DFT results

r2SCAN run on LaMgPt2Zn2 [P-3m1] finished: nearest neighbours (Pt–Zn) = 2.55 Å, nearest neighbours (Mg–Zn) = 2.83 Å, nearest neighbours (La–Pt) = 3.23 Å
r2SCAN+U run on NaLi2CeI6 [R3] finished: nearest neighbours (Li–I) = 2.98 Å, nearest neighbours (Ce–I) = 3.15 Å, nearest neighbours (Na–I) = 3.16 Å
r2SCAN+rVV10 run on C₇H₈N₄ [P2₁2₁2] finished: nearest neighbours (C–H) = 1.08 Å, nearest neighbours (C–N) = 1.32 Å
r2SCAN+rVV10 run on Ca₂GeTe₄ [Pnma] finished: nearest neighbours (Ge–Te) = 2.57 Å, nearest neighbours (Ca–Te) = 3.11 Å
r2SCAN run on Ti3SiCN [P-3m1] finished: nearest neighbours (Ti–C) = 2.08 Å, nearest neighbours (Ti–N) = 2.10 Å, nearest neighbours (Ti–Si) = 2.66 Å
r2SCAN run on Zr₃FeRu₂ [P4/mmm] finished: nearest neighbours (Zr–Fe) = 2.78 Å, nearest neighbours (Zr–Ru) = 2.81 Å
r2SCAN run on BaIn₂O₄ [Pnma] finished: nearest neighbours (In–O) = 2.16 Å, nearest neighbours (Ba–O) = 2.66 Å
r2SCAN+rVV10 run on K₂Ca₂BiSb [P4mm] finished: nearest neighbours (Ca–Sb) = 3.15 Å, nearest neighbours (Ca–Bi) = 3.19 Å, nearest neighbours (K–Bi) = 3.53 Å, nearest neighbours (K–Sb) = 3.54 Å
r2SCAN run on Sm₃TaO₇ [C222₁] finished: nearest neighbours (Ta–O) = 1.93 Å, nearest neighbours (Sm–O) = 2.27 Å
r2SCAN run on ScMnSb₂ [P4/nmm] finished: nearest neighbours (Mn–Sb) = 2.80 Å, nearest neighbours (Sb–Sb) = 2.96 Å, nearest neighbours (Sc–Sb) = 3.11 Å
r2SCAN run on SrCaBiSbO₆ [P222] finished: nearest neighbours (Sb–O) = 1.99 Å, nearest neighbours (Bi–O) = 2.26 Å, nearest neighbours (Ca–O) = 2.29 Å, nearest neighbours (Sr–O) = 2.50 Å
r2SCAN+rVV10 run on Rb₈CrZr₆Br₂₀ [Fm3̄m] finished: nearest neighbours (Cr–Zr) = 2.45 Å, nearest neighbours (Zr–Br) = 2.77 Å, nearest neighbours (Rb–Br) = 3.17 Å
r2SCAN+rVV10 run on KGaI2 [Cm] finished: nearest neighbours (Ga–I) = 3.06 Å, nearest neighbours (K–I) = 3.40 Å
r2SCAN run on Ba₅Mg [Cmmm] finished: nearest neighbours (Ba–Mg) = 3.89 Å, nearest neighbours (Ba–Ba) = 4.18 Å
r2SCAN+U run on ZnCoGeO4 [Cmcm] finished: nearest neighbours (Ge–O) = 1.74 Å, nearest neighbours (Zn–O) = 1.91 Å, nearest neighbours (Co–O) = 2.06 Å
r2SCAN+U+rVV10 run on MnGaICl₄ [C2/m] finished: nearest neighbours (Ga–Cl) = 2.12 Å, nearest neighbours (Mn–Cl) = 2.48 Å, nearest neighbours (Mn–I) = 2.71 Å
r2SCAN run on Sc2RhIrGa4 [Amm2] finished: nearest neighbours (Rh–Ga) = 2.53 Å, nearest neighbours (Ir–Ga) = 2.54 Å, nearest neighbours (Sc–Rh) = 2.72 Å, nearest neighbours (Sc–Ir) = 2.75 Å
r2SCAN run on Hf₃V₈Sn [P3m1] finished: nearest neighbours (V–V) = 2.54 Å, nearest neighbours (Hf–V) = 2.99 Å, nearest neighbours (V–Sn) = 3.03 Å
r2SCAN run on Y₂MnIr₂ [Immm] finished: nearest neighbours (Mn–Ir) = 2.62 Å, nearest neighbours (Y–Ir) = 2.92 Å
r2SCAN+rVV10 run on ZnSb₄(NH₃)₆S₇ [P1̄] finished: nearest neighbours (N–H) = 1.02 Å, nearest neighbours (Zn–N) = 2.16 Å, nearest neighbours (Sb–S) = 2.35 Å
r2SCAN run on YThPd2 [Amm2] finished: nearest neighbours (Y–Pd) = 2.97 Å, nearest neighbours (Pd–Pd) = 2.98 Å, nearest neighbours (Th–Pd) = 3.00 Å
r2SCAN+rVV10 run on IrAt₃ [C2/m] finished: nearest neighbours (Ir–At) = 2.76 Å
r2SCAN run on Mn₂Fe₂NiIrAl₂ [P4̄m2] finished: nearest neighbours (Fe–Al) = 2.48 Å, nearest neighbours (Mn–Fe) = 2.48 Å, nearest neighbours (Ni–Al) = 2.48 Å, nearest neighbours (Mn–Ir) = 2.60 Å
r2SCAN run on RbRhH₄ [P1̄] finished: nearest neighbours (Rh–H) = 1.57 Å, nearest neighbours (Rb–H) = 2.76 Å